Computed values

Tl2NpI2Br4 (C2/m, monoclinic) by r2SCAN+U → volume per atom 39.0 Å3/atom
AgGa5Al6 (C2/m, monoclinic) by DFT-r2SCAN → minimum Ga–Al interatomic distance 2.81 angstrom, minimum Ag–Al interatomic distance 2.82 angstrom
CsCu2PtCl8 (R-3, rhombohedral) by r2SCAN+U+rVV10 → Cu magnetic moment 0.31 Bohr magnetons, Pt magnetic moment -0.04 Bohr magnetons
Ca7H12At2 (P-6) by r2SCAN shifted to the HSE06 gap with spin–orbit coupling → direct optical absorption onset E_onset at 1 μm⁻¹ 3.98 eV, computed absorption threshold measured from the band-gap energy 0.64 eV, direct optical absorption onset E_onset at 10 μm⁻¹ 4.27 eV, absorption coefficient at 589 nm from direct transitions 0.00 per μm, η_max of an ideal 0.5 μm thick solar cell (direct transitions only) 0.0 %
Ba3ScSb3 (P2_1/c, monoclinic) by r2SCAN+rVV10 → second-order elastic constant C46 0.7 GPa
SrScPO (Pmc2_1, orthorhombic) by DFT-r2SCAN → volume per atom 23.8 Å3/atom
Yb4Mg3H14 (P-62m, hexagonal) by r2SCAN with spin–orbit coupling → spin-orbit-induced spin splitting in the valence band 3 meV, valence-band spin-splitting coefficient α 0.05 eV Å, spin-orbit-induced spin splitting in the conduction band 0.00 meV
NbPd2Zn (P4/mmm, tetragonal) by DFT-r2SCAN → ρλ product along the least favorable axis 11.9 ×10⁻¹⁶ Ω m²
Co2Rh7 (P-31m, trigonal) by r2SCAN with spin–orbit coupling → magnetic anisotropy constant K 0.98 MJ/m³, E_MCA 0.37 meV per magnetic atom
FrIF4 (I4/mcm) by DFT-r2SCAN → computed smallest direct gap 3.64 eV, bandgap calculated with spin–orbit coupling (SOC) 3.50 eV, computed SOC-corrected minimum direct gap 3.59 eV
niobium dioxyfluoride (NbO2F) (Imma, orthorhombic) by DFT-r2SCAN → electron effective mass along b 0.52 m0, electron effective mass along c 0.72 m0, electron effective mass along the a axis 1.4 m0
ScCrO3 (P213) by r2SCAN+U → volume per atom 10.8 Å3/atom
β-K2SO4-type rubidium tetrabromozincate by r2SCAN+rVV10 → Zn-site V_zz 0.76 ×10²¹ V/m², EFG asymmetry parameter η at the Zn site 0.85, magnitude of the Zn quadrupole coupling constant 2.26 MHz, highest pure quadrupole resonance frequency of zinc 0.612 MHz
Li4Co3OF11 (P1) by r2SCAN+U → 3d-projected electron count per Co site in the occupied bands 6.7, occupied Co 3d band centre relative to the VBM -4.37 eV, 2p-projected electron count per O site in the occupied bands 5.0, occupied O 2p band centre relative to the VBM -2.02 eV, 2p-projected electron count per F site in the occupied bands 5.7, occupied F 2p band centre relative to the VBM -2.44 eV
LaNi2Ge2 (P4/nmm, tetragonal) by DFT-r2SCAN → reflectivity at 450 nm 38 %, reflectivity at 550 nm 46 %, reflectivity at 633 nm 45 %, reflectivity at 650 nm 46 %
NaCaTiCl6 (C2/c, monoclinic) by r2SCAN+U+rVV10 → m*_DOS (electrons) 7.3 m0, conduction band effective density of states N_c at room temperature 4.9e+20 per cm³, energy separation to the next conduction band of the same spin 0.00 eV, exchange splitting between the conduction band minima of the two spin channels 0.63 eV, hole effective mass 10 m0, valence-band density-of-states effective mass 5.6 m0